Q: What does r2SCAN+rVV10 give for RbAu(110) (Pm3̄m)/CuGaS₂(101) (I4̄2d)?
A: The work of interfacial separation is 0.873 J/m², the minimum distance across the interface d_min is 2.44 Å and the interface dipole potential step ΔV is -2.96 eV.

Q: What does r2SCAN+rVV10 give for Tl(0001) (P6₃/mmc)/Rb₂Te(111) (Fm3̄m) (remark: this method failed a lab check: work of separation)?
A: The work of interfacial separation is 0.325 J/m².

Q: What does r2SCAN+rVV10 give for As(0001) (R3̄m)/InP(110) (F4̄3m) (remark: this method failed a lab check: work of separation)?
A: The work of interfacial separation is 0.306 J/m².

Task: estimate the r2SCAN+rVV10 result for Cu₂O(110) (Pn3̄m)/Mg₂NF(001) (I4₁/amd).
Answer: work of interfacial separation 1.86 J/m², minimum distance across the interface d_min 1.83 Å and interface dipole potential step ΔV 1.04 eV

Q: What does r2SCAN+rVV10 give for NbP(001) (I4₁md)/In₂Ge₂O₇(010) (C2/m)?
A: The minimum distance across the interface d_min is 2.17 Å and the interface dipole potential step ΔV is -0.0429 eV.

Q: What does r2SCAN+rVV10 give for I41/a BaMoO4(001) on P63/mmc WSe2(0001)?
A: The work of interfacial separation is 0.300 J/m², the minimum distance across the interface d_min is 3.11 Å and the interface dipole potential step ΔV is -0.0121 eV.

Q: What does G0W0 from r2SCAN give for trigonal CaBe₂As₂ (P3̄m1) (start: r²SCAN)?
A: The smallest direct quasiparticle gap from G0W0 on top of r2SCAN is 2.63 eV and the Eg,dir − Eg (G0W0 on r2SCAN) is 0.91 eV.

Task: estimate the r2SCAN+rVV10 with HSE06 band edges result for Lu(0001) (P6₃/mmc)/Ge(111) (Fd3̄m) (remark: this method failed a lab check: a barrier's change between two metals on one substrate).
Answer: Schottky barrier to the conduction band 0.510 eV and Schottky barrier to the valence band 0.161 eV

Task: estimate the r2SCAN+rVV10 result for 6H SiC(0001)B/MoS₂(0001) (R3m).
Answer: work of interfacial separation 0.668 J/m², minimum distance across the interface d_min 2.28 Å and interface dipole potential step ΔV 0.261 eV

Q: What does r2SCAN+U give for trigonal NiGeTeO₆ (P3̄1c)?
A: The calculated VBM–CBM gap is 2.91 eV.

Task: estimate the r2SCAN+rVV10 with HSE06 band edges result for I4/mmm WSi2(001) on Fm-3m LiF(100) (remark: this method failed a lab check: a barrier's change between two metals on one substrate).
Answer: Schottky barrier to the conduction band 5.25 eV and Schottky barrier to the valence band 6.60 eV

Q: What does r2SCAN+rVV10 with HSE06 band edges give for a film of MgO(100) (Fm3̄m) on ScPtSb(100) (F4̄3m)?
A: The valence band offset ΔEv (positive if lower in ScPtSb) is -3.29 eV and the conduction band offset ΔEc (positive if lower in ScPtSb) is 2.62 eV.

Task: estimate the r2SCAN+rVV10 result for Ti₂AlC(0001) (P6₃/mmc)/HfO₂(111) (Fm3̄m) (remark: this method failed a lab check: work of separation).
Answer: work of interfacial separation 2.19 J/m²

Task: estimate the HSE06 with spin-orbit coupling where it matters, over all directions result for orthorhombic zinc silicon nitride.
Answer: average electron effective mass 0.36 mₑ

Q: What does r2SCAN+rVV10 with HSE06 band edges give for a film of AlTaO₄(010) (Pbcn) on SnO₂(100) (P4₂/mnm), fit 2?
A: The valence band offset ΔEv (positive if lower in SnO₂) is 0.612 eV and the conduction band offset ΔEc (positive if lower in SnO₂) is 2.74 eV.

Q: What does r2SCAN+rVV10 with HSE06 band edges give for MoN(101̄0) (P6₃mc)/CaCN₂(011̄2) (R3̄m) (remark: this method failed a lab check: a barrier's change between two metals on one substrate)?
A: The Schottky barrier to the conduction band is 2.03 eV and the Schottky barrier to the valence band is 2.82 eV.

Task: estimate the r2SCAN+rVV10 result for MgI₂(011̄1) (P3̄m1)/NaYS₂(101̄4) (R3̄m), fit 2.
Answer: work of interfacial separation 0.483 J/m², minimum distance across the interface d_min 2.49 Å and interface dipole potential step ΔV 1.06 eV

Task: estimate the r2SCAN+rVV10 result for NaYS₂(101̄4) (R3̄m)/BaS(100) (Fm3̄m).
Answer: work of interfacial separation 0.430 J/m², minimum distance across the interface d_min 2.98 Å and interface dipole potential step ΔV 0.855 eV

Q: What does r2SCAN+rVV10 give for SnO(001) (P4/nmm)/BeO₂H₂(011) (P2₁2₁2₁)?
A: The work of interfacial separation is 0.239 J/m², the minimum distance across the interface d_min is 2.62 Å and the interface dipole potential step ΔV is 0.394 eV.

Q: What does r2SCAN+rVV10 give for MgIn₂S₄(100) (Fd3̄m)/GaAs(100) (F4̄3m)?
A: The minimum distance across the interface d_min is 2.32 Å and the interface dipole potential step ΔV is 0.326 eV.

Task: estimate the r2SCAN+rVV10 with HSE06 band edges result for I4/mmm TiAl3(112) on P21/c TaON(100) (remark: this method failed a lab check: a barrier's change between two metals on one substrate).
Answer: Schottky barrier to the conduction band 0.293 eV and Schottky barrier to the valence band 2.78 eV

Q: What does r2SCAN with HSE06 band edges give for Eu on In2AsP(001) (remark: this method failed a lab check: a barrier's change between two contacts on one III–V crystal; this method failed a lab check: a barrier's change between two nitrides or other such compounds on Si or Ge)?
A: The Schottky barrier to the conduction band is -0.661 eV and the Schottky barrier to the valence band is 1.41 eV.

Q: What does r2SCAN+rVV10 with HSE06 band edges give for a film of HfPdSn(100) (F4̄3m) on AgScO₂(011̄2) (R3̄m)?
A: The valence band offset ΔEv (positive if lower in AgScO₂) is 2.39 eV and the conduction band offset ΔEc (positive if lower in AgScO₂) is -0.556 eV.

Q: What does r2SCAN+rVV10 with HSE06 band edges give for a film of BaTiO₃(112̄0) (R3m) on MgMoN₂(101̄2) (P6₃/mmc)?
A: The valence band offset ΔEv (positive if lower in MgMoN₂) is -3.32 eV and the conduction band offset ΔEc (positive if lower in MgMoN₂) is -0.932 eV.

Task: estimate the r2SCAN+rVV10 result for TiAl(001) (P4/mmm)/Bi₂OS₂(001) (P4/nmm) (remark: this method failed a lab check: work of separation).
Answer: work of interfacial separation 3.50 J/m²

Q: What does r2SCAN+rVV10 give for CoSi(111) (P2₁3)/Ba₄Ta₂O₉(0001) (P6₃/m) (remark: this method failed a lab check: work of separation)?
A: The work of interfacial separation is 0.940 J/m².

Task: estimate the r2SCAN+rVV10 with HSE06 band edges result for the Sb(0001)/MoTe₂ monolayer contact (remark: this method failed a lab check: a barrier's change between two contacts, against spectra).
Answer: Schottky barrier to the conduction band 0.341 eV and Schottky barrier to the valence band 1.03 eV

Q: What does r2SCAN+rVV10 give for WSi₂(001) (I4/mmm)/YGe(010) (Cmcm), fit 3?
A: The work of interfacial separation is 2.48 J/m², the minimum distance across the interface d_min is 2.35 Å and the contact potential difference is 0.203 eV.

Q: What does r2SCAN+rVV10 give for MnIr(110) (P4/mmm)/VNi₃(101) (I4/mmm)?
A: The work of interfacial separation is 5.25 J/m², the minimum distance across the interface d_min is 2.24 Å and the contact potential difference is 0.0889 eV.

Q: What does r2SCAN+rVV10 with HSE06 band edges give for a film of Sc₂Se₃(001) (Fddd) on Cu₂S(100) (P4₃2₁2)?
A: The valence band offset ΔEv (positive if lower in Cu₂S) is -0.221 eV and the conduction band offset ΔEc (positive if lower in Cu₂S) is -0.289 eV.

Task: estimate the r2SCAN+rVV10 result for NdOCl(001) (P4/nmm)/Cu₂CdGeSe₄(001) (I4̄2m).
Answer: work of interfacial separation 0.459 J/m², minimum distance across the interface d_min 2.68 Å and interface dipole potential step ΔV 0.201 eV

Task: estimate the r2SCAN+rVV10 result for Rb₂P₃(001) (Fmmm)/TaON(111̄) (P2₁/c).
Answer: work of interfacial separation 0.388 J/m², minimum distance across the interface d_min 2.92 Å and interface dipole potential step ΔV -2.97 eV